Computed values

Ti2Ag5B2 (titanium silver boride) (space group Pmmn); r²SCAN; bulk elastic modulus 122 GPa
Sn2SeS (space group Pmc21); HSE; formation enthalpy -0.43 eV atom⁻¹
KZn4As3 (potassium zinc arsenide) (space group R-3m); r2SCAN+rVV10; calculated E_g 0.32 eV
NaCa2Y2AsS4 (space group C2/m); r2SCAN+rVV10; net magnetization 0.00 μB/atom